Calculations on the reaction Si-OH + H2O → Si-OH + H2O of one molecule with one Si-OH bond in amorphous SiO2 with one OH group to six Si (modelled as Si36O75H6) (mean over 3 typical bonds) with r²SCAN+rVV10 (remark: barely checked against measurements; the glass is a bond-switching model; probably about 0.2 eV too low, to judge by coupled cluster on molecules; at some sites it includes the molecule's move from another atom, where it may react more easily) yield an activation energy Ea from the lowest-energy pre-reaction state at the bond of 1.27 eV.
Calculations on the reaction Ta(CH3O)5* + H* → Ta(CH3O)4* + CH3OH* on Al-terminated Al3Ta(110) with RPBE//rev-vdW-DF2 (remark: this method puts whole depositions too far uphill) yield an energy of reaction with all species adsorbed separately of 0.60 eV.
Calculations on the Hf_Al-H_i associate in α-aluminum(III) oxide (charge -2, C1 symmetry, local vibrational mode: the 2nd highest of 3) with HSE06 at r²SCAN's lattice yield a harmonic frequency of 1758 cm^-1.
Calculations on an adlayer of CN on Al/Ni-terminated NiAl(110) (0.94 nm² cell) with RPBE//rev-vdW-DF2 (remark: not checked against measurements; may be far too high, as forms that rebuild the surface were set aside) yield an average formation energy per adsorbate at a coverage of 12.8 nm⁻², relative to gas-phase CH4, NH3 and H2 of 3.89 eV.